First-principles data

K2Ga2As3 (space group No. 14) was studied in r2SCAN+rVV10, where its average net Bader charge per K atom equals 0.77 e, its average net Bader charge per Ga atom equals 0.65 e and its average net Bader charge per As atom equals -0.94 e. Ca2Cu9Zn3 (space group No. 21) was studied in r²SCAN, where its N(EF) equals 0.36 per eV per atom. Within r²SCAN, Sr4GaAl (space group No. 123) is found to have a plasma frequency of 3.22 eV, a Fermi-surface rms average of vF of 5.82 ×10⁵ m/s, a ρλ of 29.9 ×10⁻¹⁶ Ω m², a lowest Drude plasma frequency of 1.66 eV, an ωp,max of 3.77 eV and a product of resistivity and electron mean free path along the most favourable axis of 22.7 ×10⁻¹⁶ Ω m². Mg2MnSbO6 (space group No. 1) was studied in r2SCAN+U, where its C24 equals 25.3 GPa, its C25 equals -8.0 GPa, its C26 equals 0.7 GPa, its C34 equals 22.1 GPa, its C35 equals -10.8 GPa and its C36 equals 0.6 GPa.